Computed values

Crystal	Space group	Case	Functional	Remark	Result
unsupported (001) nanosheet comprising 6 cationic layers of orthorhombic Pca21-ZrO2	-	polar direction c, strained -3% along both in-plane directions, compensating ions added per 25 Å² cell: 1 OH⁻ on the positive side, 1 H⁺ on the negative side	r2SCAN+rVV10	not checked against measurements	vertical distance from cation layer 1 to cation layer 2, counted from the surface with positive bound charge 2.520 angstrom; vertical distance from cation layer 2 to cation layer 3, counted from the surface with positive bound charge 2.592 angstrom; vertical distance from cation layer 3 to cation layer 4, counted from the surface with positive bound charge 2.591 angstrom; vertical distance from cation layer 4 to cation layer 5, counted from the surface with positive bound charge 2.604 angstrom; vertical distance from cation layer 5 to cation layer 6, counted from the surface with positive bound charge 2.580 angstrom
wurtzite Al0.67Sc0.33N with Ga on 25% of the cation sites	-	stress-free, one quasi-random Al20Sc16Ga12N48 cell, single domain	PBEsol	not checked against measurements	piezoelectric modulus e33 2.27 C m⁻²; piezoelectric modulus e31 -0.69 C m⁻²; piezoelectric modulus e15 -0.27 C m⁻²; clamped-film piezoelectric coefficient e31,f -2.11 C m⁻²
bare W(110)	-	reaction Hf(NMe2)4 → C8H23HfN4* + H* (by C-H scission; Hf(NMe2)4 = tetrakis(dimethylamido)hafnium) at a full inhibitor layer of pyrrole (bound by pyrrole → C4H4N* + ½ H2; 4.7 per nm²), 1.48 nm² cell, gas at 10 Pa	transition-state theory on optB88-vdW//r2SCAN+rVV10	not checked against measurements; a product has no bond to the surface, and might desorb; an unconfirmed saddle; assumes that the H is carried off; with estimated vibrations	lg(r_net / s⁻¹) per site, competing pathways excluded, T = 150 °C -15.2; lg(r_net / s⁻¹) per site, competing pathways excluded, T = 250 °C -13.6; lg(r_net / s⁻¹) per site, competing pathways excluded, T = 350 °C -12.5
XeF2 adsorption on Si0.5Ge0.5(100), each dimer OH-terminated at Si and H-terminated at Ge, in an alternating (zigzag) arrangement along the row	-	not dissociated, surface concentration 0.82E14 cm-2	r2SCAN+rVV10	one random arrangement of the alloy; at best metastable, as a reacted form is lower in r2SCAN+rVV10	O-H(surf)···F hydrogen bond length (shortest, H···F) 1.75 angstrom; largest change in d(Xe–F) from the free to the adsorbed molecule 0.039 angstrom
AlN	P63mc	slip by 1/3[1-100] on (0001), glide set, 3% compressive strain normal to the slip plane, including the work done against the constant normal stress	LDA on r2SCAN geometries	not checked against measurements	γ_usf with in-plane atomic positions held fixed and relaxation along the plane normal 2807 mJ/m²; γ-surface energy at the full slip vector, atoms relaxed only perpendicular to the slip plane 304 mJ/m²
amorphous HfO2/amorphous InGaZnO4 heterostructure	-	Ga atom (bonded to 3 O at 1.91 to 2.00 Å and 1 In at 2.96 Å; 1.6 Å from the defect's centre; 6.6 Å into the amorphous InGaZnO4 from the interface) at an O vacancy (charge 0; 6.5 Å into the amorphous InGaZnO4 from the interface) in a stack	HSE06	one small model of the interface	IAO-derived net atomic charge q(Ga) in the ground state 0.63 e
Si2H6 adsorbed on F-terminated Si(100)-(2×1) with one F per dimer atom	-	not dissociated, surface concentration 0.85E14 cm-2	r2SCAN+rVV10	at best metastable, as a reacted form is lower in r2SCAN+rVV10	vacuum energy level shift on adsorption -0.16 eV
gas-phase ligand-exchange reaction Rh(CH2CHCH2)3 + SiH2Cl2 → Rh(CH2CHCH2)2Cl + SiH2ClCH2CHCH2	-	-	PBE0-D3(BJ)//ωB97X-D3(BJ)	not checked against measurements	reaction enthalpy ΔH_r (298 K) 41.4 kJ/mol